Simulation summary

Q: What does DFT (r2SCAN) give for chromium monosulfide (P63/mmc, No. 194) (remark: not the ground state)?
A: The total magnetic moment per atom is 1.99 μ_B/atom.

Task: estimate the DFT (r2SCAN) result for Na3Ti2CoO6 (C2/m).
Answer: total magnetic moment per atom 0.17 μ_B/atom

Q: What does DFT-PBEsol give for L10 NiFe (P4/mmm) (+3% uniaxial strain along [100], other dimensions held)?
A: The total magnetic moment per atom is 1.63 μ_B/atom.
Experimentally, unstrained Fe0.5Ni0.5 (alloy, Fm-3m) has a saturation moment per atom of 1.56 μB (single crystal, 300 K, disordered, volume magnetization).

Task: estimate the HISS result for Ta2NbVS8 (Pmm2, No. 25) (remark: doubtful).
Answer: total magnetic moment per atom 0.01 μ_B/atom

Q: What does LAK give for Fe3Ge (Pm-3m) (+1.6% biaxial strain in the (001) plane, other dimensions held)?
A: The total magnetic moment per atom is 2.02 μ_B/atom.
In experiments on unstrained Fe3Ge (cubic L1_2 (ε1), Pm-3m), the saturation moment per atom is 1.65 μB (0 K).

Q: What does DFT (r2SCAN) give for Nd2Ni2GeSi (P-6m2, No. 187)?
A: The total magnetic moment per atom is 1.11 μ_B/atom.

Task: estimate the DFT (r2SCAN) result for La2Co4Ge3As (Amm2, No. 38).
Answer: total magnetic moment per atom 0.37 μ_B/atom

Task: estimate the PBEsol+SOC result for Ir2CrGaO8 (Immm) (remark: doubtful: the run may have ended in a false, metastable or unconverged electronic or spin state).
Answer: total magnetic moment per atom 0.00 μ_B/atom

Task: estimate the HSEsol result for CrCu8 (I4/mmm).
Answer: total magnetic moment per atom 0.50 μ_B/atom

Q: What does LDA (VWN) give for W3Fe5 (P4/mmm, No. 123)?
A: The total magnetic moment per atom is 1.13 μ_B/atom.

Q: What does DFT-PBEsol give for CrZrCN (R3m, No. 160) (remark: not the ground state)?
A: The total magnetic moment per atom is 0.53 μ_B/atom.

Task: estimate the DFT (r2SCAN) result for Ag2MnPbTe4 (I-42m).
Answer: total magnetic moment per atom 0.52 μ_B/atom

Task: estimate the DFT-PBEsol result for SrIr2O6 (P-31m, No. 162).
Answer: total magnetic moment per atom 0.03 μ_B/atom

Task: estimate the EV93 result for Na2NiO2 (P-3m1).
Answer: total magnetic moment per atom 0.27 μ_B/atom

Q: What does DFT (r2SCAN) give for CuBi2MnO6 (C2/m, No. 12) (remark: not the ground state)?
A: The total magnetic moment per atom is 0.40 μ_B/atom.

Task: estimate the DFT-PBEsol result for MnIn (P4/mmm, No. 123).
Answer: total magnetic moment per atom 1.39 μ_B/atom

Q: What does optB88-vdW+U give for A-type gadolinia?
A: The total magnetic moment per atom is 2.80 μ_B/atom.

Task: estimate the OFR2 result for Co3Si (Pm-3m).
Answer: total magnetic moment per atom 0.25 μ_B/atom

Task: estimate the DFT-PBEsol result for NiRhF6 (R-3).
Answer: total magnetic moment per atom 0.37 μ_B/atom

Task: estimate the TM result for FeIr3 (P4/mmm, No. 123).
Answer: total magnetic moment per atom 0.00 μ_B/atom

Task: estimate the OFR2 result for Ti4CoPd (P4/mmm, No. 123).
Answer: total magnetic moment per atom 0.08 μ_B/atom

Q: What does TPSS give for Fe2CoZn (P4mm, No. 99)?
A: The total magnetic moment per atom is 1.64 μ_B/atom.

Task: estimate the HSEsol result for L21 HfNi2Ga (constrained to the TiNi2Ga lattice) (remark: doubtful: the cells may be in different spin or electronic states, so their differences needn't come from the stated change).
Answer: total magnetic moment per atom 0.11 μ_B/atom

Q: What does optB86b-vdW give for Co2MnNiB2 (Fmm2, No. 42)?
A: The total magnetic moment per atom is 0.84 μ_B/atom.

Q: What does DFT (r2SCAN) give for TiAu5 (Cmmm, No. 65) (at 10 gigapascals)?
A: The total magnetic moment per atom is 0.16 μ_B/atom.

Task: estimate the vdW-DF-C09 result for Mn3Te4 (R-3m, No. 166).
Answer: total magnetic moment per atom 1.83 μ_B/atom

Task: estimate the DFT-PBEsol result for GdYMn2Fe2Si4 (C222, No. 21).
Answer: total magnetic moment per atom 1.25 μ_B/atom

Q: What does PBEsol+SOC give for PrMn2SiGe (Cmcm, No. 63) (remark: doubtful)?
A: The total magnetic moment per atom is 1.03 μ_B/atom.

Q: What does OFR2 give for FeCo2PdN (P4/mmm, No. 123)?
A: The total magnetic moment per atom is 1.24 μ_B/atom.

Task: estimate the vdW-DF-C09 result for TiVMo2O6 (R3, No. 146) (+1.2% (0001) biaxial strain) (remark: doubtful).
Answer: total magnetic moment per atom 0.10 μ_B/atom

Task: estimate the HSE12 result for CaFe2Si2 (I4/mmm) (+1% uniaxial strain along [100]).
Answer: total magnetic moment per atom 1.22 μ_B/atom

Q: What does vdW-DF-C09 give for SrMoF6 (I4/m, No. 87) (ε_[110] = +2%, uniaxial)?
A: The total magnetic moment per atom is 0.25 μ_B/atom.